According to PBE0-D3(BJ)/SMD//B3LYP-D4, Ge-Ge bond cleavage in Ge(GeH3)(OH)2-GeH3 (a cluster model of germanium) by HF2⁻ in aqueous solution (adduct-free direct pathway, 1 M etchant, 2 added explicit waters) (remark: this method missed its lab check) has a relative Gibbs energy of the pre-reactive complex (25 °C, separated reactants as zero) of 15.6 kJ mol⁻¹, a TS1 Gibbs energy minus the sum of the isolated reactant Gibbs energies (Ge-F formation, Ge-Ge scission, T = 25 °C) of 117.4 kJ mol⁻¹, a Gibbs free energy change from the separated reactants to the bond-cleaved intermediate bearing a new group on the central atom at 25 °C of 106.2 kJ mol⁻¹, a free energy of the second transition state (3 hydrogen transfers) with respect to the isolated reactants at 25 °C of 119.5 kJ mol⁻¹ and a relative Gibbs energy of the post-reaction complex (25 °C, separated reactants as zero) of 13.4 kJ mol⁻¹.
According to r2SCAN-D4/SMD//B3LYP-D4, the wet chemical oxidation of the Al-N bond in AlN (cluster model Al(OH)2(H2O)-NH2) by aqueous H2O2 (1 M etchant, +3 explicit H2O, multi-step oxidation) (remark: this method missed its lab check; includes the metal's uptake of water; the metal may hold too few waters) has a relative Gibbs energy of the pre-reactive complex (25 °C, separated reactants as zero) of -4.8 kJ mol⁻¹, a ΔG(separated reactants → TS1) for Al-O formation with 2 H transfers at 25 °C of 27.8 kJ mol⁻¹, a ΔG(INT) relative to isolated reactants (bond unbroken, new metal-bound group other than H₂O, T = 25 °C) of 10.2 kJ mol⁻¹, a G(TS2) − G(separated reactants) at 25 °C (TS2: N–O formation, Al–N and O–O cleavage, H transfer) of 96.4 kJ mol⁻¹ and a relative Gibbs energy of the post-reaction complex (25 °C, separated reactants as zero) of -98.6 kJ mol⁻¹.
At the ωB97M-V/C-PCM//B3LYP-D4 level, Si-Si bond oxidation in an aqueous medium with ClO⁻ as the oxidant (silicon represented by a SiF3-SiH3 cluster) (1 M etchant, +3 explicit H2O, multi-step oxidation) (remark: this method missed its lab check) shows a relative Gibbs energy of the pre-reactive complex (25 °C, separated reactants as zero) of 29.2 kJ mol⁻¹, a G_rel of the intermediate (adduct, 25 °C, separated reactants as reference) of -30.1 kJ mol⁻¹, a Gibbs energy of the second transition state relative to the separated reactants (2 Si-O bonds form, Si-Si breaks, O-Cl breaks and 2 H transfers, 25 °C) of 31.2 kJ/mol and a relative Gibbs energy of the post-reaction complex (25 °C, separated reactants as zero) of -520.9 kJ mol⁻¹.
According to LC-ωPBE-D3(BJ)/SMD//B3LYP-D4, the reaction in water in which the HO2⁻ anion oxidizes the Si–H bond of SiH2(OH)-H (1 M etchant, +3 explicit H2O, multi-step oxidation) (remark: this method missed its lab check) has a relative Gibbs energy of the pre-reactive complex (25 °C, separated reactants as zero) of -6.2 kJ mol⁻¹, a Gibbs free energy of the first transition state (Si-O bond formation) relative to the separated reactants at 25 °C of 24.6 kJ mol⁻¹, a G_rel of the intermediate (adduct, 25 °C, separated reactants as reference) of -4.1 kJ mol⁻¹, a Gibbs energy at 25 °C of the second activated complex (formation of H–O, scission of Si–H and O–O, transfer of hydrogen) taking the separated reactants as zero of 76.6 kJ mol⁻¹ and a relative Gibbs energy of the post-reaction complex (25 °C, separated reactants as zero) of -443.0 kJ mol⁻¹.
At the ωB97M-V/C-PCM//B3LYP-D4 level, the aqueous cleavage of the Si-C bond of Si(OH)F2-CH3 (a cluster model of a low-k organosilicate) by F⁻ with NH4⁺ (3 further explicit waters, etchant at 1 mol/L, its parts already together, associative path) (remark: this method missed its lab check) shows a relative Gibbs energy of the pre-reactive complex (25 °C, separated reactants as zero) of 13.8 kJ mol⁻¹, a Gibbs free energy of the first transition state (Si-F bond formation) relative to the separated reactants at 25 °C of 32.6 kJ mol⁻¹, a Gibbs free energy at 25 °C of adduct intermediate Int1 referenced to the infinitely separated reactants of 10.8 kJ mol⁻¹, a TS2 free energy at 25 °C referenced to infinitely separated reactants (Si-O bond forming, 2 H transfers) of 137.6 kJ mol⁻¹, a ΔG of the second intermediate vs. separated reactants (adduct, 25 °C) of 124.7 kJ mol⁻¹ and a ΔG(separated reactants → TS3) at 25 °C with 2 H transfers in TS3 of 135.0 kJ mol⁻¹.
According to ωB97M-V/SMD//B3LYP-D4, the aqueous cleavage of the Si-O bond of Si(OH)3-OSi(NH2)3 (a cluster model of silicon oxynitride) by OH⁻ (3 further explicit waters, etchant at 1 mol/L, associative path) (remark: this method missed its lab check) has a relative Gibbs energy of the pre-reactive complex (25 °C, separated reactants as zero) of -10.0 kJ mol⁻¹, a Gibbs free energy of the first transition state (Si-O bond formation) relative to the separated reactants at 25 °C of 46.3 kJ mol⁻¹, a G_rel of the intermediate (adduct, 25 °C, separated reactants as reference) of 12.4 kJ mol⁻¹, a ΔG of TS2 vs. separated reactants (Si–O cleavage, 25 °C) of 30.2 kJ mol⁻¹ and a relative Gibbs energy of the post-reaction complex (25 °C, separated reactants as zero) of -6.3 kJ mol⁻¹.
According to PBE0-D3(BJ)/SMD//B3LYP-D4, the aqueous cleavage of the Zr-O bond of Zr(OH)2F-OZr(OH)3 (a cluster model of ZrO2) by HF with H3O⁺ (3 further explicit waters, etchant at 1 mol/L, its parts already together, a path on which the metal first binds the new group) (remark: this method missed its lab check; includes the metal's uptake of water; the metal may hold too few waters; forms with a further bridge, which can be much lower, were left out) has a relative Gibbs energy of the pre-reactive complex (25 °C, separated reactants as zero) of -107.6 kJ mol⁻¹, a free energy of the second transition state (2 hydrogen transfers) with respect to the isolated reactants at 25 °C of -106.8 kJ mol⁻¹ and a relative Gibbs energy of TS3 (Zr-O scission, 25 °C, separated reactants = 0) of -93.5 kJ mol⁻¹.
According to r2SCAN-D4/SMD//B3LYP-D4, HF2⁻-induced Si–C bond scission in Si(OH)3–CH3 (low-k OSG cluster model) in aqueous solution (A-type (associative) path, +1 explicit H2O, 1 M etchant) (remark: this method missed its lab check; with so few waters the separated reactants lie too high, so the etchant seems too reactive) has a relative Gibbs energy of the pre-reactive complex (25 °C, separated reactants as zero) of -0.2 kJ mol⁻¹, a Gibbs free energy of the first transition state (Si-F bond formation) relative to the separated reactants at 25 °C of 56.0 kJ mol⁻¹, a G_rel of the intermediate (adduct, 25 °C, separated reactants as reference) of 38.4 kJ mol⁻¹, a free energy of the second transition state (Si–C bond breaking and hydrogen transfer) relative to the isolated reactants at 25 °C of 135.0 kJ mol⁻¹ and a relative Gibbs energy of the post-reaction complex (25 °C, separated reactants as zero) of -92.4 kJ mol⁻¹.
According to r2SCAN-D4/SMD//B3LYP-D4, the Si-Si bond oxidation step in aqueous H2SO5 for SiF2-Si on a (100)-like edge of a ten-atom cage cluster cut from bulk Si and terminated with H (nonconcerted oxidation, 3 additional explicit H₂O, 1 M preformed etchant complex) (remark: this method missed its lab check) has a relative Gibbs energy of the pre-reactive complex (25 °C, separated reactants as zero) of 36.5 kJ mol⁻¹, a first transition-state free energy with respect to infinitely separated reactants (silicon–oxygen bond formation and hydrogen transfer, 25 °C) of 69.1 kJ mol⁻¹, a G_rel of the intermediate (adduct, 25 °C, separated reactants as reference) of 58.5 kJ mol⁻¹, a Gibbs free energy change from the separate reactants to transition state 2 (Si–O bond formation, Si–Si and O–O bond rupture, H transfer) at 25 °C of 54.8 kJ mol⁻¹ and a relative Gibbs energy of the post-reaction complex (25 °C, separated reactants as zero) of -482.3 kJ mol⁻¹.
At the LC-ωPBE-D3(BJ)/SMD//B3LYP-D4 level, the NH3-facilitated reaction of water with Si(SiH3)2F-SiH3 (a silicon cluster model) that breaks the Si–Si bond in aqueous solution (associative pathway, 3 additional explicit waters, etchant concentration 1 mol/L) (remark: this method missed its lab check) shows a relative Gibbs energy of the pre-reactive complex (25 °C, separated reactants as zero) of 20.4 kJ mol⁻¹, a first transition-state free energy with respect to infinitely separated reactants (silicon–oxygen bond formation and hydrogen transfer, 25 °C) of 24.1 kJ mol⁻¹, a Gibbs free energy at 25 °C of adduct intermediate Int1 referenced to the infinitely separated reactants of 16.6 kJ mol⁻¹, a Gibbs energy change from the separated reactants to transition state 2 (Si–Si bond scission) at 25 °C of 57.2 kJ mol⁻¹, a Gibbs free energy of the second intermediate (bond cleaved, new group on the central atom) relative to the separated reactants at 25 °C of 58.8 kJ mol⁻¹ and a relative Gibbs energy of the post-reaction complex (25 °C, separated reactants as zero) of -76.5 kJ mol⁻¹.
According to ωB97M-V/C-PCM//B3LYP-D4, the aqueous oxidation of the Si-Ge bond of Si(OH)-Ge at a corner of a ten-atom cage cut from silicon and capped with H, as on a (111) face, with Si elsewhere (a cluster model of SiGe) by HO2⁻ (1 M etchant, +3 explicit H2O, multi-step oxidation) (remark: this method missed its lab check) has a relative Gibbs energy of the pre-reactive complex (25 °C, separated reactants as zero) of -23.0 kJ mol⁻¹, a Gibbs free energy of the first transition state (Si-O bond formation) relative to the separated reactants at 25 °C of 18.0 kJ mol⁻¹, a G_rel of the intermediate (adduct, 25 °C, separated reactants as reference) of -20.7 kJ mol⁻¹, a free energy of the second transition state (formation of the Ge-O bond with cleavage of the Si-Ge and O-O bonds) with respect to the isolated reactants at 25 °C of 6.0 kJ mol⁻¹ and a relative Gibbs energy of the post-reaction complex (25 °C, separated reactants as zero) of -436.5 kJ mol⁻¹.
According to ωB97M-V/C-PCM//B3LYP-D4, the aqueous Si-N bond-breaking etch reaction between two HF molecules and the Si(NHSiH3)(NH2)2-NH2 cluster model of SiN_x (1 M pre-complexed etchant, +3 explicit H2O, associative route) (remark: this method missed its lab check) has a relative Gibbs energy of the pre-reactive complex (25 °C, separated reactants as zero) of -7.6 kJ mol⁻¹, a Gibbs free energy of the first transition state (Si-F bond formation) relative to the separated reactants at 25 °C of 10.7 kJ mol⁻¹, a Gibbs free energy at 25 °C of adduct intermediate Int1 referenced to the infinitely separated reactants of -45.6 kJ mol⁻¹, a ΔG of the second intermediate vs. separated reactants (adduct, 25 °C) of -45.5 kJ mol⁻¹, a free energy of the second transition state (2 hydrogen transfers) with respect to the isolated reactants at 25 °C of -34.7 kJ mol⁻¹ and a Gibbs free energy change for forming the third intermediate (adduct) from the isolated reactants at 25 °C of -73.0 kJ mol⁻¹.
According to ωB97M-V/SMD//B3LYP-D4, the aqueous cleavage of the In-N bond of InF2(H2O)-NHIn(OH)2(H2O) (a cluster model of InN) by HF2⁻ (3 further explicit waters, etchant at 1 mol/L, a path on which the metal first binds the new group) (remark: this method missed its lab check; includes the metal's uptake of water; the metal may hold too few waters; forms with a further bridge, which can be much lower, were left out) has a relative Gibbs energy of the pre-reactive complex (25 °C, separated reactants as zero) of -63.7 kJ mol⁻¹, a TS1 Gibbs energy minus the sum of the isolated reactant Gibbs energies (In-F formation, In-O scission, T = 25 °C) of -39.7 kJ mol⁻¹, a ΔG(INT) relative to isolated reactants (bond unbroken, new metal-bound group other than H₂O, T = 25 °C) of -80.7 kJ mol⁻¹, a G_rel of transition state 2 (H transfer and In–N bond rupture, 25 °C, zero at the isolated reactants) of -8.3 kJ mol⁻¹ and a relative Gibbs energy of the post-reaction complex (25 °C, separated reactants as zero) of -94.4 kJ mol⁻¹.
At the ωB97M-V/SMD//B3LYP-D4 level, aqueous HF etching of the Si–Si bond in SiH(NH2)2-SiH3, a cluster model of Si-rich nitride (associative pathway, 3 additional explicit waters, etchant concentration 1 mol/L) (remark: this method missed its lab check) shows a relative Gibbs energy of the pre-reactive complex (25 °C, separated reactants as zero) of 6.5 kJ mol⁻¹, a Gibbs free energy of the first transition state (Si-F bond formation) relative to the separated reactants at 25 °C of 8.0 kJ mol⁻¹, a Gibbs free energy at 25 °C of adduct intermediate Int1 referenced to the infinitely separated reactants of -43.7 kJ mol⁻¹, a ΔG of the second intermediate vs. separated reactants (adduct, 25 °C) of 9.2 kJ mol⁻¹, a free energy of the Si–O bond-forming transition state TS3 relative to the isolated reactants at 25 °C of 17.0 kJ mol⁻¹ and a Gibbs free energy change for forming the third intermediate (adduct) from the isolated reactants at 25 °C of -65.4 kJ mol⁻¹.
At the ωB97M-V/SMD//B3LYP-D4 level, acid hydrolysis of the Si–O bond in the SiO2 cluster model Si(OSiH3)(OH)2-OSiH3 by aqueous H3O⁺ (associative pathway, 2 additional explicit waters, etchant concentration 1 mol/L) (remark: this method missed its lab check; probably too high, as the hydronium must stay beside the bond) shows a relative Gibbs energy of the pre-reactive complex (25 °C, separated reactants as zero) of 25.7 kJ mol⁻¹, a first transition-state free energy with respect to infinitely separated reactants (silicon–oxygen bond formation and hydrogen transfer, 25 °C) of 80.9 kJ mol⁻¹, a G_rel of the intermediate (adduct, 25 °C, separated reactants as reference) of 72.4 kJ mol⁻¹, a G_rel of transition state 2 (H transfer and Si–O bond rupture, 25 °C, zero at the isolated reactants) of 82.8 kJ mol⁻¹ and a relative Gibbs energy of the post-reaction complex (25 °C, separated reactants as zero) of 47.0 kJ mol⁻¹.
According to PBE0-D3(BJ)/SMD//B3LYP-D4, the aqueous cleavage of the Ge-Ge bond of Ge(OH)3-GeH3 (a cluster model of germanium) by HF2⁻ with NH4⁺ (3 further explicit waters, etchant at 1 mol/L, its parts already together, associative path) (remark: this method missed its lab check) has a relative Gibbs energy of the pre-reactive complex (25 °C, separated reactants as zero) of 22.9 kJ mol⁻¹, a first transition-state free energy with respect to infinitely separated reactants (germanium–fluorine bond formation and hydrogen transfer, 25 °C) of 47.0 kJ mol⁻¹, a Gibbs free energy at 25 °C of adduct intermediate Int1 referenced to the infinitely separated reactants of 31.1 kJ mol⁻¹, a Gibbs energy change from the separated reactants to transition state 2 (Ge–Ge bond scission) at 25 °C of 144.3 kJ mol⁻¹, a Gibbs free energy of the second intermediate (bond cleaved, new group on the central atom) relative to the separated reactants at 25 °C of 135.3 kJ mol⁻¹ and a G(TS3, H transfer) − G(isolated reactants) at 25 °C of 140.8 kJ mol⁻¹.